Computed values

Ga3AlP4 (P-43m), Cr incorporated on the Ga sublattice (CrGa), alloy with an ordered atomic arrangement
functional: HSE
shortest Cr–P bond length, q = -2: 2.41 Å
off-center displacement of Cr (charge state -2): 0.00 Å